Calculated properties

According to optB88-vdW//rev-vdW-DF2, the reaction Cu(hfac)(cod)(g) + 1/2 [AlI3]2(g) + 10 H2(g) → CuAl(s) + cod(g) + CH3CCH(g) + C2H4(g) + 2 H2O(g) + 6 HF(g) + 3 HI(g) (cod: 1,5-cyclooctadiene, hfac: hexafluoroacetylacetonate) (remark: this method missed its lab check, putting depositions too far uphill) has an electronic reaction energy of 0.67 eV, a reaction free energy with each gas at 1 bar (200 °C) of -1.31 eV, a reaction free energy with each gas at 1 bar (300 °C) of -1.93 eV and a reaction free energy with each gas at 1 bar (400 °C) of -2.51 eV. At the optB88-vdW//rev-vdW-DF2 level, the reaction Ni(CH2CHCH2)Cp(g) + 5 AlH3(N(CH3)3)(g) → NiAl3(s) + AlH2Cp(g) + AlH2(CH2CHCH2)(g) + 5 N(CH3)3(g) + 11/2 H2(g) (remark: this method missed its lab check, putting depositions too far uphill) shows an electronic reaction energy of -0.08 eV, a reaction free energy with each gas at 1 bar (200 °C) of -4.36 eV, a reaction free energy with each gas at 1 bar (300 °C) of -5.18 eV and a reaction free energy with each gas at 1 bar (400 °C) of -6.01 eV. At the optB88-vdW//rev-vdW-DF2 level, the reaction HfI4(g) + 1/2 H2(g) + NH3(g) → HfN(s) + 4 HI(g) (remark: this method missed its lab check, putting depositions too far uphill) shows an electronic reaction energy of 2.27 eV, a reaction free energy with each gas at 1 bar (200 °C) of 1.04 eV, a reaction free energy with each gas at 1 bar (300 °C) of 0.87 eV and a reaction free energy with each gas at 1 bar (400 °C) of 0.70 eV. According to RPBE//rev-vdW-DF2, the reaction Co(iPr-amd)2(g) + Si2H6(g) → Co(s) + 2 SiH3N(C(CH3)(NCH(CH3)2))(CH(CH3)2)(g) (iPr-amd: N,N'-diisopropylacetamidinate) (remark: this method missed its lab check, putting depositions too far uphill) has an electronic reaction energy of -1.94 eV, a reaction free energy with each gas at 1 bar (200 °C) of -1.91 eV, a reaction free energy with each gas at 1 bar (300 °C) of -1.92 eV and a reaction free energy with each gas at 1 bar (400 °C) of -1.92 eV. At the r2SCAN+rVV10//rev-vdW-DF2 level, the reaction 19 W(s) + W((CH3)3CN)2(N(CH3)2)2(g) → 4 W2N(s) + 12 WC(s) + 15 H2(g) (remark: this method missed its lab check, putting depositions too far uphill) shows an electronic reaction energy of -1.70 eV, a reaction free energy with each gas at 1 bar (200 °C) of -12.39 eV, a reaction free energy with each gas at 1 bar (300 °C) of -13.88 eV and a reaction free energy with each gas at 1 bar (400 °C) of -15.39 eV. At the rev-vdW-DF2 level, the reaction Ru(EtCp)2(g) + 5/6 [AlH(CH3)2]3(g) → RuAl(s) + 3/2 AlH2(CH3)(g) + 2 cyclo[C(CHCH3)CHCHCHCH](g) + 7/4 C2H4(g) + 5/2 H2(g) (remark: this method missed its lab check, putting depositions too far uphill) shows an electronic reaction energy of 5.37 eV, a reaction free energy with each gas at 1 bar (200 °C) of 0.57 eV, a reaction free energy with each gas at 1 bar (300 °C) of -0.27 eV and a reaction free energy with each gas at 1 bar (400 °C) of -1.10 eV. At the rev-vdW-DF2 level, the reaction 1/2 [ScI3]2(g) + 6 SiH2I2(g) → ScSi(s) + 5 SiHI3(g) + 7/2 H2(g) (remark: this method missed its lab check, putting depositions too far uphill) shows an electronic reaction energy of 0.95 eV, a reaction free energy with each gas at 1 bar (200 °C) of 0.10 eV, a reaction free energy with each gas at 1 bar (300 °C) of -0.05 eV and a reaction free energy with each gas at 1 bar (400 °C) of -0.22 eV. According to rev-vdW-DF2, the reaction RhCp(CO)2(g) + 29/2 O3(g) → Rh(s) + 7 CO2(g) + 29/2 O2(g) + 5/2 H2O(g) (remark: this method missed its lab check, putting depositions too far uphill) has an electronic reaction energy of -50.47 eV, a reaction free energy with each gas at 1 bar (200 °C) of -55.78 eV, a reaction free energy with each gas at 1 bar (300 °C) of -56.95 eV and a reaction free energy with each gas at 1 bar (400 °C) of -58.09 eV. According to RPBE//rev-vdW-DF2, the reaction Ni(iPr-amd)2(g) + AlI3(g) → NiAl(s) + HiPr-amd(g) + CH3CHCH2(g) + 2/3 CH3CCH(g) + CH3CN(g) + HCN(g) + 5/3 H2(g) + 3/2 I2(g) (HiPr-amd: N,N'-diisopropylacetamidine, iPr-amd: N,N'-diisopropylacetamidinate) (remark: this method missed its lab check, putting depositions too far uphill) has an electronic reaction energy of 4.27 eV, a reaction free energy with each gas at 1 bar (200 °C) of -0.80 eV, a reaction free energy with each gas at 1 bar (300 °C) of -1.71 eV and a reaction free energy with each gas at 1 bar (400 °C) of -2.61 eV. According to RPBE//rev-vdW-DF2, the reaction of gaseous TiBr₄ with 4 SiH₃CH₃(g) to give solid TiSi₂, 2 SiBr₂(g), 4 H₂(g) and 4 CH₄(g) (remark: this method missed its lab check, putting depositions too far uphill) has an electronic reaction energy of 1.63 eV, a reaction free energy with each gas at 1 bar (200 °C) of -1.07 eV, a reaction free energy with each gas at 1 bar (300 °C) of -1.62 eV and a reaction free energy with each gas at 1 bar (400 °C) of -2.17 eV. At the RPBE//rev-vdW-DF2 level, the reaction 2 Ni(iPr-dad)2(g) + 3 Al(C2H5)3(g) → Ni2Al3(s) + 8 CH3CCH(g) + 9 C2H4(g) + 8 HCN(g) + 33/2 H2(g) (iPr-dad: 1,4-diisopropyl-1,4-diazabutadiene) (remark: this method missed its lab check, putting depositions too far uphill) shows an electronic reaction energy of 30.32 eV, a reaction free energy with each gas at 1 bar (200 °C) of -0.55 eV, a reaction free energy with each gas at 1 bar (300 °C) of -5.89 eV and a reaction free energy with each gas at 1 bar (400 °C) of -11.23 eV. At the RPBE//rev-vdW-DF2 level, the reaction 4/3 ScSi(s) + SiCl4(g) → 4/3 ScCl3(s) + 7/3 Si(s) (remark: not checked against measurements) shows an electronic reaction energy of -2.50 eV, a reaction free energy with each gas at 1 bar (200 °C) of -1.62 eV, a reaction free energy with each gas at 1 bar (300 °C) of -1.45 eV and a reaction free energy with each gas at 1 bar (400 °C) of -1.29 eV.